Calculated properties

According to MACE-MPA-0 (machine-learned potential), CoNiAl5 (Cm) has an isotropic shear modulus μ (Hill approximation) of 30.94 GPa, a Young's modulus E in the Hill approximation of 85.11 GPa, a ν_H of 0.375, an isotropic aggregate V_P of 5.982 km/s, a v_t (polycrystal) of 2.672 km/s and a θ_D from the mean sound velocity of 374.0 K.
According to PBEsol, a neutral native Ge interstitial in LaAl2Ge2 (P-3m1) ((0001) biaxial strain ε = -1.5%, 45-atom cell, relative to the pure elements) (remark: doubtful) has an E_f of 1.3 eV.
At the PBEsol level, the (100) surface of WGeSi (Ibam) (8.0 Å film) shows a theoretical electronic band gap of 0.0 eV.
According to rev-vdW-DF2, Bi on the Te site (next to 6 Ge) in Ge2As2Te5 (P-3m1) (20% Bi doping) (remark: doubtful) has a length of lattice vector c of 16.71 Å.